the reaction Ru(C2H5)F4* → Ru(C2H4)F4* + H* on Ru(0001)
functional: RPBE//rev-vdW-DF2
activation barrier from the adsorbed reactant: 0.96 eV

CH2NH2(a) → CHNH2(a) + H(a) on the Mo(321) facet
functional: rev-vdW-DF2
remark: this method missed its lab check
activation barrier from the adsorbed reactant: 0.75 eV